Computed values

Crystal & Space group & Functional & Result \\
\hline
PdIF & #7 & HSE06 hybrid DFT & calculated smallest valence-to-conduction band separation at the same k-point 1.54 eV \\
PdK$_{4}$P$_{2}$S$_{8}$ & #2 & HSE06 hybrid DFT & calculated E$_{g}$ 2.82 eV \\